According to r2SCAN+U and HSE06, Bi12FeO20 (I222, No. 23) (remark: signs depend on the cell's orientation) has a piezoelectric strain coefficient (d14) of -90.0 pC/N, a piezoelectric strain coefficient (d25) of -60.0 pC/N and a piezoelectric strain coefficient (d36) of -44.0 pC/N.
According to r2SCAN+rVV10 and r2SCAN, MgCdZn2Te4 (I-42m) (remark: signs depend on the cell's orientation) has a piezoelectric strain coefficient (d14) of 2.3 pC/N and a piezoelectric strain coefficient (d36) of 0.7 pC/N.
At the r2SCAN+rVV10 and HSE06 level, TiMoTe3F (P3m1, No. 156) (remark: signs depend on the cell's orientation) shows a piezoelectric strain coefficient (d15) of -10.5 pC/N, a piezoelectric strain coefficient (d22) of -0.1 pC/N, a piezoelectric strain coefficient (d31) of 1.6 pC/N and a piezoelectric strain coefficient (d33) of -9.7 pC/N.
At the r2SCAN+U and HSE06 level, La3CoO6 (Cmc21, No. 36) (remark: signs depend on the cell's orientation) shows a piezoelectric strain coefficient (d15) of 2.7 pC/N, a piezoelectric strain coefficient (d24) of -2.8 pC/N, a piezoelectric strain coefficient (d31) of -0.8 pC/N, a piezoelectric strain coefficient (d32) of -2.3 pC/N and a piezoelectric strain coefficient (d33) of -0.3 pC/N.
According to r2SCAN+rVV10 and r2SCAN, SbPS (P1, No. 1) (remark: signs depend on the cell's orientation) has a piezoelectric strain coefficient (d11) of -21.2 pC/N, a piezoelectric strain coefficient (d12) of 2.3 pC/N, a piezoelectric strain coefficient (d13) of 6.1 pC/N, a piezoelectric strain coefficient (d14) of 0.9 pC/N, a piezoelectric strain coefficient (d15) of 3.1 pC/N and a piezoelectric strain coefficient (d16) of -9.5 pC/N.
At the r2SCAN+rVV10 and r2SCAN level, Ag2CdSiTeSe3 (Cm) (remark: signs depend on the cell's orientation) shows a piezoelectric strain coefficient (d31) of 4.1 pC/N, a piezoelectric strain coefficient (d32) of -5.3 pC/N, a piezoelectric strain coefficient (d33) of 1.0 pC/N and a piezoelectric strain coefficient (d35) of -1.8 pC/N.
At the PBEsol+U level, MnCrV4O12 (P1, No. 1) (remark: signs depend on the cell's orientation) shows a piezoelectric strain coefficient (d31) of 1.5 pC/N, a piezoelectric strain coefficient (d32) of 0.1 pC/N, a piezoelectric strain coefficient (d33) of -4.5 pC/N, a piezoelectric strain coefficient (d34) of -9.8 pC/N, a piezoelectric strain coefficient (d35) of 3.7 pC/N and a piezoelectric strain coefficient (d36) of -2.3 pC/N.
At the r2SCAN+U and HSE06 level, CaCoFeF6 (P42nm, No. 102) (remark: signs depend on the cell's orientation) shows a piezoelectric strain coefficient (d15) of 3.8 pC/N, a piezoelectric strain coefficient (d31) of -0.1 pC/N and a piezoelectric strain coefficient (d33) of 0.2 pC/N.
According to r2SCAN+U and HSE06, SrCr2SnO6 (R3, No. 146) (remark: signs depend on the cell's orientation) has a piezoelectric strain coefficient (d11) of -3.2 pC/N, a piezoelectric strain coefficient (d14) of 0.2 pC/N, a piezoelectric strain coefficient (d15) of 2.3 pC/N, a piezoelectric strain coefficient (d22) of -0.8 pC/N, a piezoelectric strain coefficient (d31) of -1.1 pC/N and a piezoelectric strain coefficient (d33) of 7.2 pC/N.
At the r²SCAN level, MgBe2S3 (Cc, No. 9) (remark: signs depend on the cell's orientation) shows a piezoelectric strain coefficient (d31) of 0.2 pC/N, a piezoelectric strain coefficient (d32) of 0.2 pC/N, a piezoelectric strain coefficient (d33) of -0.9 pC/N and a piezoelectric strain coefficient (d35) of -1.8 pC/N.
According to r2SCAN+rVV10 and r2SCAN, ordered CdSnAs0.5P1.5 (C2, No. 5) (remark: signs depend on the cell's orientation) has a piezoelectric strain coefficient (d14) of 0.3 pC/N, a piezoelectric strain coefficient (d16) of 1.2 pC/N, a piezoelectric strain coefficient (d21) of 0.8 pC/N, a piezoelectric strain coefficient (d22) of 0.6 pC/N, a piezoelectric strain coefficient (d23) of -1.6 pC/N and a piezoelectric strain coefficient (d25) of -1.0 pC/N.
According to r²SCAN, CaTiSi2O7 (C2) (remark: signs depend on the cell's orientation) has a piezoelectric strain coefficient (d34) of -23.5 pC/N and a piezoelectric strain coefficient (d36) of 1.1 pC/N.
At the r²SCAN level, wurtz-kesterite Cu2ZnSiS4 (remark: signs depend on the cell's orientation) shows a piezoelectric strain coefficient (d31) of 0.0 pC/N, a piezoelectric strain coefficient (d32) of -0.3 pC/N, a piezoelectric strain coefficient (d33) of 0.3 pC/N and a piezoelectric strain coefficient (d35) of 1.3 pC/N.
According to r²SCAN, BaMg3TiN4 (Cm, No. 8) (remark: signs depend on the cell's orientation) has a piezoelectric strain coefficient (d11) of -0.9 pC/N, a piezoelectric strain coefficient (d12) of 1.7 pC/N, a piezoelectric strain coefficient (d13) of -1.4 pC/N, a piezoelectric strain coefficient (d15) of -1.6 pC/N, a piezoelectric strain coefficient (d24) of -3.2 pC/N and a piezoelectric strain coefficient (d26) of 1.4 pC/N.
According to r2SCAN+U and HSE06, doubly ordered perovskite NaYNiWO6 (remark: signs depend on the cell's orientation) has a piezoelectric strain coefficient (d34) of 6.8 pC/N and a piezoelectric strain coefficient (d36) of 0.0 pC/N.
According to r2SCAN+rVV10 and r2SCAN, ordered ZnTe0.5Se0.5 (I-42d, No. 122) (remark: signs depend on the cell's orientation) has a piezoelectric strain coefficient (d14) of 0.4 pC/N and a piezoelectric strain coefficient (d36) of 0.6 pC/N.